DFT results

We ran r²SCAN with HSE06 band edges on Ta_Ti in brookite titania (space group Pbca, no. 61) (at the chemical potential limit most favorable to the defect) (remark: further charges may be stable) and found that its formation energy at the VBM for charge state +1 is -3.36 eV.

We ran r²SCAN with HSE06 band edges on Gd_W in monoclinic tungsten(VI) oxide (space group P21/c, no. 14) (Wyckoff position 4e (0.03, 0.03, 0.28), at the chemical potential limit most favorable to the defect) and found that its formation energy at the VBM for charge state +3 is 2.66 eV and its formation energy at the VBM for charge state -3 is 9.63 eV.

When S_O in monoclinic vanadium(V) oxide (V2O5) (space group C2/m, no. 12) (chemical potentials from equilibrium with the compound's decomposition products, position 4i, (x, y, z) = (0.15, 0, 0.48)) is calculated with r²SCAN+rVV10 with HSE06 band edges (remark: further charges may be stable), the formation energy at the VBM for charge state +2 is -0.22 eV.

We ran r²SCAN with HSE06 band edges on Sn on Bi's site in LuBiO3 (space group C2/c) (in the growth that favours it most) and found that its formation energy at the VBM for charge state +1 is -0.63 eV.

When Se_i in monoclinic Cu3PSe3S (space group Cm, no. 8) (at the chemical potential limit most favorable to the defect) is calculated with r²SCAN with HSE06 band edges, the formation energy at the VBM for charge state +2 is 2.79 eV, the formation energy at the VBM for charge state -1 is 3.67 eV and the formation energy at the VBM for charge state -2 is 5.38 eV.

We ran r²SCAN with HSE06 band edges on Hf on Ti's site in Hf3TiO8 (space group P-1) (in the growth that favours it most) (remark: further charges may be stable; Its formation energy is below zero at every Fermi level, so either the crystal takes up this defect in bulk, or a competing phase that would limit it isn't listed) and found that its formation energy at the VBM for charge state 0 is -0.23 eV.

When Mn_Zn in tetragonal AgZn2AlSe4 (space group I-42m, no. 121) (at the chemical potential limit most favorable to the defect) is calculated with r²SCAN with HSE06 band edges (remark: further charges may be stable), the formation energy at the VBM for charge state +2 is 0.70 eV and the formation energy at the VBM for charge state 0 is -0.02 eV.

We ran r²SCAN with HSE06 band edges on W_Sb in cubic Ba4Sb6O19 (space group I23, no. 197) (at the chemical potential limit most favorable to the defect) (remark: further charges may be stable) and found that its formation energy at the VBM for charge state +1 is -0.41 eV.

When Ho_La in tetragonal LaZnSbO (space group P4/nmm, no. 129) (at the chemical potential limit most favorable to the defect) is calculated with r²SCAN with HSE06 band edges, the formation energy at the VBM for charge state 0 is 0.25 eV.

When Mg on V's site in AgMgVO4 (space group Pnma) (in equilibrium with the phases into which the crystal would decompose) is calculated with r²SCAN with HSE06 band edges, the formation energy at the VBM for charge state -2 is 7.70 eV and the formation energy at the VBM for charge state -3 is 10.24 eV.

When V_Nb in cubic double perovskite strontium aluminum niobate (at the chemical potential limit most favorable to the defect) is calculated with r²SCAN with HSE06 band edges, the formation energy at the VBM for charge state +3 is 2.71 eV, the formation energy at the VBM for charge state +2 is 4.10 eV, the formation energy at the VBM for charge state 0 is 6.66 eV, the formation energy at the VBM for charge state -1 is 8.16 eV, the formation energy at the VBM for charge state -2 is 9.96 eV and the formation energy at the VBM for charge state -3 is 11.94 eV.

When La_Ba in monoclinic Ba2LaBiO6 (space group C2/m, no. 12) (at the chemical potential limit most favorable to the defect) is calculated with r²SCAN with HSE06 band edges, the formation energy at the VBM for charge state +1 is -1.44 eV.

We ran r²SCAN with HSE06 band edges on Al_i in orthorhombic ordered Ga0.5Al0.5N (space group Pmc21, no. 26) (at the chemical potential limit most favorable to the defect) and found that its formation energy at the VBM for charge state +2 is 2.72 eV, its formation energy at the VBM for charge state +1 is 5.06 eV and its formation energy at the VBM for charge state -1 is 12.95 eV.

When S_Cl in orthorhombic tungsten(VI) dichloride dioxide (WO2Cl2) (space group Pmc21, no. 26) (μ_i fixed by the host's decomposition phases) is calculated with r²SCAN+rVV10 with HSE06 band edges (remark: further charges may be stable), the formation energy at the VBM for charge state +1 is 0.02 eV.

We ran r²SCAN with HSE06 band edges on Nb_Hf in monoclinic SrCa3Hf4O12 (space group Pm, no. 6) (Wyckoff position 2c at (0.49, 0.25, 0.96), growth conditions giving the defect its lowest formation energy) (remark: further charges may be stable) and found that its formation energy at the VBM for charge state +1 is -3.87 eV, its formation energy at the VBM for charge state 0 is 0.68 eV, its formation energy at the VBM for charge state -1 is 5.65 eV, its formation energy at the VBM for charge state -2 is 11.17 eV and its formation energy at the VBM for charge state -3 is 18.17 eV.

When Mo_As in triclinic Ag2CuAsO4 (space group P1, no. 1) (at the chemical potential limit most favorable to the defect) is calculated with r²SCAN with HSE06 band edges (remark: further charges may be stable), the formation energy at the VBM for charge state +1 is -0.10 eV and the formation energy at the VBM for charge state 0 is 0.89 eV.